VSn2S6 [#148]; MS1 (remark: doubtful: it includes the strain energy of another functional's geometry); enthalpy of formation -0.5 eV/atom
D03 Fe3Ge, ferromagnetic; AM05; enthalpy of formation -0.2 eV/atom
CaMo2O4 [#141]; HSE06 (remark: doubtful: it includes the strain energy of another functional's geometry); enthalpy of formation -2.1 eV/atom
U2Ir2Ga [P4/mbm]; r²SCAN (remark: doubtful: it includes the strain energy of another functional's geometry); enthalpy of formation -0.6 eV/atom